Calculations on the gas-phase reaction HfCp2Cl2 + cyclo[NHSiH2NHSiH2] → Hf(NHSiH2NHSiH2Cl)Cp2Cl (second reactant: a molecular model of a silazane ring of two Si; surface modeled: silicon nitride) with PBE0-D3(BJ)//ωB97X-D3(BJ) (remark: not checked against measurements; a structure keeps a stray imaginary mode) yield an enthalpy barrier at 298 K with respect to the free reactants on the singlet potential energy surface of 8.7 kJ/mol.
With ωB97M-V//PBE0-D3(BJ), we obtain for the gas-phase reaction GeCl3(StBu) → GeCl3(SH) + Me2C=CH2 (remark: not checked against measurements) a HTS − H_reactants at 298 K, single step of 176.2 kJ/mol, an activation Gibbs energy ΔG‡ at 298 K and 1 bar for a single step of 170 kJ/mol, an activation Gibbs energy ΔG‡ at 500 K and 1 bar for a single step of 167 kJ/mol and an activation Gibbs energy ΔG‡ at 700 K and 1 bar for a single step of 164 kJ/mol.